Calculated properties

According to DFT-HSE06, Rb2KNaPb4Sb4 (space group Cm) has a calculated band-gap energy of 0.55 eV.
According to DFT-r2SCAN, a neutral native Ag interstitial (Ag(i)) in triclinic Ca2AgTeO6 (space group #1) (30-atom cell, from the pure elements) (remark: doubtful: it includes the strain energy of another functional's geometry) has a ΔEf of 0.69 eV.
According to DFT-HSE06, Sn at the Al position (Sn(Al)) (site 1 of 3) in monoclinic Cu3GaAl2Se6 (space group #5) (1 in 8) (remark: doubtful: a missing or small moment may come from starting with too little spin, or none) has a calculated largest energy gap near the Fermi level of 0.873 eV, a calculated energy gap between occupied and unoccupied states of 0.000 eV, a total spin moment ms of the cell of 0.000 μB and a largest local spin magnetic moment μ_spin of 0.000 μB.
At the DFT-HSE06 level, a neutral Se monovacancy (V(Se)) (site 6 of 10) in monoclinic Nb4WSe10 (space group #8) (45-atom cell, from the pure elements) (remark: doubtful: it includes the strain energy of another functional's geometry) shows a ΔEf of 2.08 eV.
At the HISS level, rhombohedral TiCu2Al4 (space group #160) shows an electronic density of states near the Fermi level (within about 0.4 eV) of 0.354 states/eV per atom.
At the DFT-HSE06 level, Ni substituting for Cu in CuAlTe2 (space group I-42d) (1 in 8) shows a total spin moment ms of the cell of 1 μB and a largest local spin magnetic moment μ_spin of 0.921 μB.
According to DFT-PBEsol, Ni at the Co position (Ni(Co)) (next to 6 Co, 3 Rh and 3 Ru) in trigonal Ru5Rh3Co4 (space group #156) (25% Ni) has a cell parameter a of 2.651 Å, a c-axis lattice parameter of 24.75 Å, a mean distance between the dopant and its 12 nearest neighbours of 2.603 Å and a volumetric strain based on volume per atom of 0.135 %.
According to rVV10, rhombohedral VMn3Te8 (space group #166) has a formation energy from the elements of -0.18 eV atom⁻¹.
According to DFT (LDA), trigonal W2TiSiC4 (space group #156) has a calculated band-gap energy of 0.00 eV.
At the DFT (LDA) level, an ultrathin sheet of yttrium iodide shows an electron affinity of 3.77 eV.
At the r2SCAN+D3(BJ) level, Ga at the Si position (Ga(Si)) (site 5 of 5) in triclinic CaSi2O5 (1 in 8) shows a substitution energy E_sub of 5.22 eV.
At the GAM level, Ge at the Ga position (Ge(Ga)) in trigonal Mn2Co3Ga (space group #164) (1 in 6) shows an electronic density of states near the Fermi level (within about 0.4 eV) of 1.020 states/eV per atom, a near-EF spin polarization of -9.45 %, a total spin moment ms of the cell of 57.11 μB and a largest local spin magnetic moment μ_spin of 3.107 μB.